Calculations on an atomically thin sheet of InS (indium monosulfide) (-0.5% biaxial strain in its plane) with HSE06@PBE yield an ionization potential (IP) of 6.18 eV.